Simulation summary

Compound; Symmetry; Case; Functional; Remark; Spin polarisation in the vicinity of the Fermi level [%]
CoAg (11-20) surface; No. 187; 6.7 Å thick layer; GGA-PBEsol; doubtful; -76.64
Mn2RuGe; F-43m; -; rev-vdW-DF2; doubtful: the average over energy may be far from the value at the Fermi level itself, and can even change the other way; 73.08